{"formula": "Mg9In4", "sg": "I4/m", "case": "neutral Mg-on-In antisite, 39-atom cell", "xc": "PBEsol", "electronic density of states near the Fermi level (within about 0.4 eV) [states/eV per atom]": 0.394}
{"formula": "tetragonal FeMnBaP2(100) surface", "sg": "#119", "case": "5.7-Å-thick slab", "xc": "HSE06", "calculated band gap [eV]": 0.00}
{"formula": "orthorhombic GaFrP(100) surface", "sg": "#71", "case": "3.9-Å-thick slab", "xc": "PBEsol", "calculated band gap [eV]": 1.40}
{"formula": "cubic ZnYMgCa", "sg": "#216", "case": "Al-on-Zn substitution, on 1 of 8 sublattice sites", "xc": "HSE06", "electronic density of states near the Fermi level (within about 0.4 eV) [states/eV per atom]": 0.543}
{"formula": "orthorhombic NbTi2Ge6", "sg": "#21", "xc": "r²SCAN+D3(BJ)", "enthalpy of formation [eV atom⁻¹]": -0.42}
{"formula": "Nb5Rh", "sg": "P2/m", "xc": "LDA", "calculated band gap [eV]": 0.00}
{"formula": "tetragonal In4AgAu", "sg": "#123", "xc": "PBEsol", "remark": "without LO-TO splitting", "highest Γ-point phonon frequency [1/cm]": 151}
{"formula": "trigonal Pt4TiSe10", "sg": "#164", "case": "neutral antisite Se on the Pt sublattice (site 2 of 2), 45-site supercell", "xc": "HSE06+D3(BJ)", "electronic density of states near the Fermi level (within about 0.4 eV) [states/eV per atom]": 0.124}
{"formula": "monoclinic Pt4VS3Se7", "sg": "#8", "case": "sheet, 2 ML", "xc": "rVV10", "remark": "doubtful", "ionization potential [eV]": 5.09}
{"formula": "tetragonal Cu4Sr2AsSb3", "sg": "#115", "case": "neutral vacant Sr site, 30-atom cell, chemical potentials of the pure elements", "xc": "HSE06", "remark": "doubtful: it includes the strain energy of another functional's geometry", "formation energy [eV]": 3.78}
{"formula": "monoclinic SbGaTe3", "sg": "#11", "case": "sheet, 2 ML", "xc": "HSE06+D3", "electron affinity χ [eV]": 4.37}
{"formula": "monoclinic AgC4N3", "sg": "#8", "case": "Co-on-Ag substitution, on 1 of 4 sublattice sites", "xc": "OFR2", "net spin magnetic moment per cell [μ_B]": 2, "maximum site-projected spin moment [μ_B]": 1.831}
{"formula": "tetragonal ordered Ta0.125Nb0.875(100) surface", "sg": "#139", "case": "4.6-Å-thick slab", "xc": "PBEsol", "WF [eV]": 4.51}
{"formula": "orthorhombic Fe3B(010) surface", "sg": "#62", "case": "6.5-Å-thick slab", "xc": "HSE06", "calculated band gap [eV]": 0.00}
{"formula": "orthorhombic MgCa4Te3S2", "sg": "#44", "xc": "PBEsol", "effective mass of electrons [mₑ]": 0.44}
{"formula": "monoclinic Bi2Sb2SeTe5", "sg": "#12", "case": "Pb-on-Bi substitution, on 1 of 6 sublattice sites", "xc": "r²SCAN+D3(BJ)", "substitution energy [eV]": 0.14}
{"formula": "wolframite-type MoZnO4", "case": "Mn-on-Zn substitution, on 1 of 4 sublattice sites", "xc": "r2SCAN", "net spin magnetic moment per cell [μ_B]": 5, "maximum site-projected spin moment [μ_B]": 4.142}
{"formula": "orthorhombic PtNi5CoFe", "sg": "#71", "xc": "EAM (force field)", "bulk modulus K [GPa]": 190}
{"formula": "tetragonal TlNaO2", "sg": "#141", "case": "Hg-on-Na substitution, on 1 of 8 sublattice sites", "xc": "PBEsol", "substitution energy [eV]": 2.64}
{"formula": "trigonal Al2Cu3NiHf2(11-20) surface", "sg": "#156", "case": "8.3-Å-thick slab", "xc": "vdW-DF", "electronic density of states near the Fermi level (within about 0.2 eV) [states/eV per atom]": 0.750}
{"formula": "CoPdNi4", "sg": "P3m1", "case": "(11-20) surface, 5.1 Å film", "xc": "HSEsol", "remark": "doubtful: it includes the strain energy of another functional's geometry", "surface energy σ [J m-2]": 1.82}
{"formula": "MgScTiS4", "sg": "Imma", "case": "F substituting for S (next to 1 Mg, 1 Sc and 2 Ti), 6.25% F", "xc": "HSE06", "net spin magnetic moment per cell [μ_B]": 5, "maximum site-projected spin moment [μ_B]": 1.144}
{"formula": "rhombohedral HNiOF", "sg": "#160", "xc": "PBEsol+DMFT", "max. long-lived d moment (PM state) [μ_B]": 1.904, "max. d-shell μ_inst [μ_B]": 1.928}
{"formula": "rhombohedral IrRu4", "sg": "#166", "case": "neutral vacant Ir site, ruthenium-rich, 35 atoms/cell", "xc": "r²SCAN+D3(BJ)-ATM+SOC", "formation energy [eV]": 2.85}